Simulation summary

formula & case & functional & remark & energy change on desorption of the etch product [eV] \\
\hline
BaF2(111) & reaction Ba(HCOO)* + F* → Ba vacancy + BaF(HCOO)(g) at a top Ba atom (originally bonded to 7 F), 1.48 nm² cell & HSE06-D3(BJ)//r2SCAN+rVV10 & not checked against measurements & 5.42 \\
(001) surface of SnF₄ & reaction Sn(acnac)3* + F* → Sn vacancy + SnF(acnac)3(g) (acnac = 4-iminopent-2-en-2-olate) at a top Sn atom (originally bonded to 6 F), 1.65 nm² supercell & HSE06-D3(BJ)//r2SCAN+rVV10 & not checked against measurements; a state may be metastable & 4.82 \\
fluorinated (111) surface of cubic bixbyite Y₂O₃, 3.1 F atoms/nm² & reaction Y(py)* + 3 F* → Y vacancy + YF3(py)(g) (py = pyridine) at a top Y atom (originally bonded to 3 O and 3 F), 1.94 nm² supercell & RPBE//r2SCAN+rVV10 & not checked against measurements; a state may be metastable & 4.88 \\
pristine monoclinic ZrO₂(1̄11) & reaction Zr(tfac)4* + 4 H* (on O) → Zr vacancy holding 4 H + Zr(tfac)4(g) (tfac = trifluoroacetylacetonate) at a top Zr atom (originally bonded to 6 O), 1.33 nm² supercell & ωB97M-V//r2SCAN+rVV10 & not checked against measurements; a state may be metastable; crowded by its periodic images & 4.75 \\
fluorinated (111) surface of cubic bixbyite In₂O₃, 3.4 F atoms/nm² & reaction In(NH2)3* → In vacancy + In(NH2)3(g) at a top In atom (originally bonded to 3 O and 3 F), 1.78 nm² supercell & RPBE//r2SCAN+rVV10 & not checked against measurements & 3.10 \\
Ni(111) carrying one adatom & reaction Ni(CH3COO)2* → Ni(CH3COO)2(g) at the added Ni atom (originally bonded to 3 Ni), 1.30 nm² supercell & rev-vdW-DF2//r2SCAN+rVV10 & not checked against measurements; a structure isn't fully relaxed; another spin state is close in energy & 2.25 \\
(111) surface of SrF₂ & reaction Sr(NMe2)2* → Sr vacancy + Sr(NMe2)2(g) at a top Sr atom (originally bonded to 7 F), 1.29 nm² supercell & ωB97M-V//r2SCAN+rVV10 & not checked against measurements & 5.91 \\
α-AlF3(11-20) & reaction Al(py)2* + 3 F* → Al vacancy + AlF3(py)2(g) (py = pyridine) at a top Al atom (originally bonded to 5 F), 1.39 nm² cell & HSE06-D3(BJ)//r2SCAN+rVV10 & not checked against measurements; a state may be metastable & 4.65 \\
bare (111) facet of Cu₂O & reaction CuCl(CO)2* + H* (on O) → Cu vacancy holding 1 H + CuCl(CO)2(g) at a top Cu atom (originally bonded to 1 O), 1.24 nm² supercell & rev-vdW-DF2//r2SCAN+rVV10 & not checked against measurements; a state may be metastable; its electronic state is in doubt & 2.22 \\
Cl-covered monoclinic HfO₂(1̄11), 9.2 Cl atoms/nm² & reaction Hf(OH)4* → Hf vacancy + Hf(OH)4(g) at a top Hf atom (originally bonded to 4 O and 3 Cl), 1.31 nm² supercell & r2SCAN+rVV10 & not checked against measurements; a state may be metastable; includes the strain of a crowded layer; may include a rearrangement of the surface & 4.37 \\
fluorinated α-Al2O3(0001), with 15.3 F per nm² & reaction Al(CF3COO)2* + F* → Al vacancy + AlF(CF3COO)2(g) at a top Al atom (originally bonded to 3 O and 3 F), 1.37 nm² cell & RPBE//r2SCAN+rVV10 & not checked against measurements; a state may be metastable & -0.56 \\
(100) face of ZnCl₂ in the δ phase & reaction Zn(PEt3)* + 2 Cl* → Zn vacancy + ZnCl2(PEt3)(g) at a top Zn atom (originally bonded to 4 Cl), 1.82 nm² supercell & r2SCAN+rVV10 & not checked against measurements & 2.57 \\
(110) surface of CuCl & reaction Cu(SMe2)* + Cl* → Cu vacancy + CuCl(SMe2)(g) at a top Cu atom (originally bonded to 3 Cl), 1.60 nm² supercell & r2SCAN+rVV10 & not checked against measurements; the whole slab distorted, so it may not be the real surface & 2.03 \\
amorphous HfOF2 & reaction Hf(NMe2)4* → Hf vacancy + Hf(NMe2)4(g) at a top Hf atom (originally bonded to 6 F), 1.39 nm² cell & HSE06-D3(BJ)//r2SCAN+rVV10 & not checked against measurements; one site of one small amorphous model & 3.11 \\
bare (100) facet of CaO & reaction CaCl2(NH3)* + 2 H* (on O) → Ca vacancy holding 2 H + CaCl2(NH3)(g) at a top Ca atom (originally bonded to 5 O), 1.37 nm² supercell & rev-vdW-DF2//r2SCAN+rVV10 & not checked against measurements; a state may be metastable & 3.29 \\
HfF₄ in the amorphous phase & reaction HfH4* → Hf vacancy + HfH4(g) at a top Hf atom (originally bonded to 6 F), 1.39 nm² supercell & rev-vdW-DF2//r2SCAN+rVV10 & not checked against measurements; includes a rearrangement of the surface; one site of one small amorphous model & 3.77 \\